Simulation summary

HSE06@PBE gives dolomite-type CaB2SnO6 a calculated E_g (direct) of 5.805 eV.